First-principles data

gaseous PH(NEt2)2, name: bis(diethylamino)phosphine by binary-encounter-Bethe (BEB) theory on G0W0 levels//ωB97X-D3(BJ) (remark: not checked against measurements) -> electron energy at the peak of the ionization cross section 72 eV
gaseous Ga(PH3), name: (phosphine)gallium by binary-encounter-Bethe (BEB) theory on G0W0 levels//ωB97X-D3(BJ) (remark: not checked against measurements) -> electron energy at the peak of the ionization cross section 54 eV
gaseous CHF=CH, name: 2-fluorovinyl radical by binary-encounter-Bethe (BEB) theory on G0W0 levels//ωB97X-D3(BJ) (remark: not checked against measurements) -> electron energy at the peak of the ionization cross section 88 eV
gaseous ZnEt(iPr), name: ethyl(isopropyl)zinc by binary-encounter-Bethe (BEB) theory on G0W0 levels//ωB97X-D3(BJ) (remark: not checked against measurements) -> electron energy at the peak of the ionization cross section 76 eV